Q: What does DFT-HSE06 give for LiC (Immm)?
A: The theoretical largest energy gap near the Fermi level is 4.737 eV and the theoretical electronic gap between occupied and empty levels is 4.737 eV.

Task: estimate the DFT-HSE06 result for S substituting for Br in H2Cd2O2BrCl (P3m1) (1 in 4).
Answer: theoretical largest energy gap near the Fermi level 1.905 eV and theoretical electronic gap between occupied and empty levels 0.000 eV

Task: estimate the DFT-HSE06 result for GeSi7 (C2/m).
Answer: theoretical largest energy gap near the Fermi level 1.198 eV and theoretical electronic gap between occupied and empty levels 1.198 eV

Q: What does PBE+D3(BJ) give for a neutral Sb vacancy defect (Vac<sub>Sb</sub>) (site 3 of 3) in BiSb<sub>3</sub>SeTe<sub>5</sub> (#8) (supercell of 30 atoms)?
A: The theoretical largest energy gap near the Fermi level is 0.354 eV and the theoretical electronic gap between occupied and empty levels is 0.000 eV.

Q: What does DFT-PBE give for Hf on the La site (Hf<sub>La</sub>) in hexagonal La<sub>2</sub>O<sub>3</sub> (#164) (substituted fraction x = 1/12)?
A: The theoretical largest energy gap near the Fermi level is 3.748 eV and the theoretical electronic gap between occupied and empty levels is 0.000 eV.
When undoped La2O3 (P-3m1) is measured, the band gap is 6.0 eV (indirect, approximate).

Q: What does DFT-PBE give for BaPt<sub>2</sub>S<sub>3</sub> (#92)?
A: The theoretical largest energy gap near the Fermi level is 0.931 eV and the theoretical electronic gap between occupied and empty levels is 0.931 eV.

Q: What does HSE06@PBE give for zinc-blende GaAs (F-43m)?
A: The theoretical largest energy gap near the Fermi level is 0.753 eV and the theoretical electronic gap between occupied and empty levels is 0.753 eV.
In the lab, GaAs (F-43m) shows a band gap of 1.42 eV (300 K, bulk).

Q: What does HSEsol give for CaSO<sub>4</sub> (#31)?
A: The theoretical largest energy gap near the Fermi level is 7.732 eV and the theoretical electronic gap between occupied and empty levels is 7.732 eV.